Calculated properties

HSE06 hybrid DFT predicts that RhAs2 (space group P21/c) has a theoretical Eg (direct) of 0.75 eV. In the lab, it shows an optical gap of 1.15 eV (powder, 298 K, diffuse reflectance).
HSE06 hybrid DFT predicts that Cu2GaAlS4 (space group I-4) has a theoretical Eg (direct) of 2.61 eV, a crystallographic density Dx of 3.88 g cm⁻³ and a formation energy ΔEcp relative to the most competing phases of 1 meV per atom.
HSE06 hybrid DFT predicts that In2Ge2O7 (space group Fd-3m) has a theoretical Eg (direct) of 3.09 eV. Experimentally, In2Ge2O7 (C2/m) has a band gap of 4.43 eV.
PBE0 gives ScGaO3 (space group P63cm) a theoretical Eg (direct) of 5.80 eV, a crystallographic density Dx of 4.98 g cm⁻³ and a formation energy ΔEcp relative to the most competing phases of 3 meV per atom.
HSE06 hybrid DFT gives TlIn2GaTe4 (space group I222) a theoretical Eg (direct) of 0.55 eV.
r²SCAN+U gives La2ZnNiO6 (space group P2_1/c) a theoretical Eg (direct) of 1.48 eV.
r2SCAN meta-GGA predicts that RuAl3 (space group P42/mnm) has a theoretical Eg (direct) of 0.95 eV.
HSE06 hybrid DFT predicts that Cu2CdSiSe2S2 (space group C2) has a theoretical Eg (direct) of 1.88 eV.
HSE06 hybrid DFT predicts that HfZr2N4 (space group Cmcm) has a theoretical Eg (direct) of 0.97 eV and a theoretical fundamental gap including spin–orbit effects of 0.72 eV.
r2SCAN meta-GGA gives NaAlS2 (space group I-42d) a theoretical Eg (direct) of 4.36 eV.
HSE06 hybrid DFT predicts that Ba3Fe2O6 (space group R-3) has a theoretical Eg (direct) of 4.22 eV.
r²SCANh gives NaGaGe2O6 pyroxene a theoretical Eg (direct) of 4.92 eV, a theoretical fundamental gap including spin–orbit effects of 4.68 eV, a crystallographic density Dx of 4.90 g cm⁻³ and a formation energy ΔEcp relative to the most competing phases of -8 meV per atom.
HSE06 hybrid DFT predicts that K2NaInP2 (space group Ibam) has a theoretical Eg (direct) of 1.81 eV, a theoretical fundamental gap including spin–orbit effects of 1.80 eV, a crystallographic density Dx of 2.80 g cm⁻³ and a formation energy ΔEcp relative to the most competing phases of -48 meV per atom. Measurements on K2NaInP2 (phase not stated) find a density of 2.813 g/cm³ (orthorhombic, X-ray density).
HSE06 hybrid DFT gives Sr2RhHfO6 (space group P2_1/c) a theoretical Eg (direct) of 1.49 eV.
HSE06 hybrid DFT gives TlLaS2 (space group R-3m) a theoretical Eg (direct) of 3.19 eV.
HSE06 hybrid DFT predicts that Ba5Bi2O2 (space group Ima2) has a theoretical Eg (direct) of 1.56 eV.